DFT results

We ran DFT (r2SCAN) on the (0001) face of BiAlIrO<sub>6</sub> (space group P-31c) (top layer a half-occupied layer of Bi, then 3 O) and found that its local magnetic moment of the topmost Ir atoms is 0.90 Bohr magnetons.
We ran DFT (r2SCAN) on the (0001) face of SrIrTeO<sub>6</sub> (space group P312) (top layer a half-occupied layer of IrTe, then 3 O) and found that its local magnetic moment of the topmost Ir atoms is 0.33 Bohr magnetons.
We ran DFT (r2SCAN) on the (001) face of hocartite (Ag<sub>2</sub>FeSnS<sub>4</sub>) (top layer a half-occupied layer of Ag, then 2 S, pattern: 1 of 2 that end so) and found that its local magnetic moment of the topmost Fe atoms is 3.30 Bohr magnetons.
When the (101) face of Ho<sub>6</sub>Co<sub>2</sub>Al (space group Immm) (top layer a half-occupied layer of Al, then Co) is calculated with DFT (r2SCAN) (remark: 4f moments left out), the local magnetic moment of the topmost Co atoms is 1.03 Bohr magnetons.
When the (001) surface of Co2Si (space group Pnma) (ending in Co over Si) is calculated with DFT (r2SCAN), the local magnetic moment of the topmost Co atoms is 1.60 Bohr magnetons.
When the (010) face of Cu<sub>2</sub>NiF<sub>5</sub> (space group Cmcm) (top layer 2 F, then 2 Cu) is calculated with DFT (r2SCAN), the local magnetic moment of the topmost Cu atoms is 0.41 Bohr magnetons and the local magnetic moment of the topmost Ni atoms is 1.68 Bohr magnetons.
We ran r2SCAN+rVV10 on the (110) surface of VTe4 (space group P4/mcc) (ending in Te over Te and V) and found that its local magnetic moment of the topmost V atoms is 1.80 Bohr magnetons.
We ran DFT (r2SCAN) on the (100) surface of Cr5Se8 (space group C2/m) (ending in half a plane of Cr over Se) and found that its local magnetic moment of the topmost Cr atoms is 2.99 Bohr magnetons.
When the (110) face of perovskite iron(II) titanate (top layer Fe, then O and O) is calculated with r2SCAN+U, the local magnetic moment of the topmost Fe atoms is 3.30 Bohr magnetons.
When the (110) face of beta-NiB<sub>4</sub>O<sub>7</sub> (top layer BO, then 3 O) is calculated with r2SCAN+U, the local magnetic moment of the topmost Ni atoms is 1.70 Bohr magnetons.
When the (010) face of Y<sub>4</sub>Co<sub>2</sub>InGe<sub>4</sub> (space group C2/m) (top layer Y<sub>4</sub>Co<sub>2</sub>InGe<sub>4</sub>, then Y<sub>4</sub>Co<sub>2</sub>InGe<sub>4</sub>) is calculated with DFT (r2SCAN), the local magnetic moment of the topmost Co atoms is 1.33 Bohr magnetons.
When the (010) face of AgAuF<sub>5</sub> (space group P-1) (top layer a half-occupied layer of Au, then F) is calculated with DFT (r2SCAN), the local magnetic moment of the topmost Ag atoms is 0.40 Bohr magnetons.
We ran DFT (r2SCAN) on the (10-10) face of Mn<sub>3</sub>Fe<sub>2</sub>Si<sub>3</sub> (space group P6<sub>3</sub>/mcm) (top layer Si, then Fe) and found that its local magnetic moment of the topmost Fe atoms is 2.24 Bohr magnetons and its local magnetic moment of the topmost Mn atoms is 3.58 Bohr magnetons.
We ran DFT (r2SCAN) on the (001) face of MnAl<sub>2</sub> (space group Cmcm) (top layer MnAl<sub>2</sub>, then MnAl<sub>2</sub>) and found that its local magnetic moment of the topmost Mn atoms is 3.58 Bohr magnetons.
We ran DFT (r2SCAN) on the (100) surface of CePd2Ga2 (space group P4/nmm) (ending in CePd2Ga2 over CePd2Ga2) and found that its local magnetic moment of the topmost Ce atoms is 1.08 Bohr magnetons.
We ran DFT (r2SCAN) on the (110) face of gadolinium ruthenate (space group Fd-3m) (top layer a half-occupied layer of O, then a half-occupied layer of GdRu, a half-occupied layer of O and GdRuO<sub>3</sub>) and found that its local magnetic moment of the topmost Ru atoms is 1.09 Bohr magnetons and its local magnetic moment of the topmost Gd atoms is 6.79 Bohr magnetons.
We ran DFT (r2SCAN) on the (001) face of Ni<sub>5</sub>Pt<sub>2</sub> (space group C2/m) (top layer Ni, then Ni and Pt) and found that its local magnetic moment of the topmost Ni atoms is 1.10 Bohr magnetons and its local magnetic moment of the topmost Pt atoms is 0.35 Bohr magnetons.
When the (001) face of Nb<sub>2</sub>CoSi<sub>2</sub> (space group Immm) (top layer Nb, then CoSi<sub>2</sub>) is calculated with DFT (r2SCAN), the local magnetic moment of the topmost Co atoms is 0.24 Bohr magnetons.
When the (010) face of ZnCrN<sub>2</sub> (space group Pna2<sub>1</sub>) (top layer ZnCrN<sub>2</sub>, then ZnCrN<sub>2</sub> and N) is calculated with DFT (r2SCAN), the local magnetic moment of the topmost Cr atoms is 1.70 Bohr magnetons.
We ran r2SCAN+rVV10 on the (20-1) face of C<sub>6</sub>H<sub>8</sub>Cl<sub>2</sub>CuN<sub>2</sub> (space group C2/m) (top layer Cl, then 2 H) and found that its local magnetic moment of the topmost Cu atoms is 0.58 Bohr magnetons.
When the (110) face of Bi<sub>3</sub>FeO<sub>6</sub> (space group Cmc2<sub>1</sub>) (top layer O, then Bi, O and Fe) is calculated with r2SCAN+U, the local magnetic moment of the topmost Fe atoms is 3.73 Bohr magnetons.
When the (001) face of Magnéli phase Ti<sub>5</sub>O<sub>9</sub> (top layer O, then Ti<sub>2</sub>O and O) is calculated with DFT (r2SCAN), the local magnetic moment of the topmost Ti atoms is 0.14 Bohr magnetons.
When the (10-12) face of MgZnCoF<sub>6</sub> (space group P-31c) (top layer 2 F, then 2 F and ZnCo) is calculated with r2SCAN+U, the local magnetic moment of the topmost Co atoms is 2.57 Bohr magnetons.
We ran DFT (r2SCAN) on the (21-1) face of Na<sub>2</sub>CuV<sub>2</sub>O<sub>4</sub>F<sub>6</sub>·2H<sub>2</sub>O (space group P2<sub>1</sub>/c) (top layer O<sub>2</sub>F<sub>2</sub>, then OFH) and found that its local magnetic moment of the topmost Cu atoms is 0.70 Bohr magnetons.